First-principles data

At the one-shot HSE06 on r²SCAN+rVV10 orbitals and geometries level, a freestanding HfO2 membrane with (110) faces and 8 cation layers, derived from the polar oIII polymorph (Pca2_1) (polar axis c, with 3 H2O taken up on each face per 36 Å² cell) (remark: not checked against measurements; sensitive to the arrangement of H; the k-mesh can miss a band edge) shows an ionisation energy (mean of both faces) of 6.59 eV, an electron affinity (mean of both faces) of 0.70 eV and a computed band gap (counting any surface states) of 5.89 eV.
According to HSE06 on r²SCAN+rVV10 geometries, an antipolar Pbca Hf0.5Zr0.5O2 (100) slab in vacuum (3 cation layers) (indexed on a 10.0 × 5.2 × 5.1 Å cell, Hf and Zr in alternate planes, bare) (remark: this method missed its lab check; it may have no barrier to the lower form; only metastable; the k-mesh can miss a band edge) has an ionisation energy (from the bulk band edge, face with the higher vacuum level) of 8.71 eV and an ionisation energy (from the bulk band edge, face with the lower vacuum level) of 8.48 eV.
At the one-shot HSE06 on r²SCAN+rVV10 orbitals and geometries level, an m-ZrO2 (110) slab in vacuum (P21/c, 8 cation layers) (with 5 H2O taken up on each face per 39 Å² cell) (remark: not checked against measurements; some molecules are loosely bound and turn easily; sensitive to the arrangement of H; the k-mesh can miss a band edge) shows an ionisation energy (mean of both faces) of 7.53 eV, an electron affinity (mean of both faces) of 2.01 eV and a computed band gap (counting any surface states) of 5.52 eV.